DFT results

- an N vacancy near the interface of Al2SiO5 on GaN(0001), 1.5 Å into the GaN from interface 1, the Ga face, (0001), of GaN against Al2SiO5, at a site bonded to 4 Ga: TASK (remark: one site in one model; one charge is only metastable; a charge may be bound only by the small cell; the same calculation in HSE06 missed its lab check) transition level above valence band of GaN (-1/-2) 4.16 eV, transition level above valence band of GaN (-2/-3) 3.96 eV
- cubic CoSi2 in Fm-3m, vacancy-assisted Os migration, occupying the Co lattice site, associated with a missing Co atom: optB86b-vdW on r2SCAN geometries (remark: not checked against measurements; the host rearranges differently round the pair and the lone vacancy) solute-vacancy binding energy (positive if they attract) 0.14 eV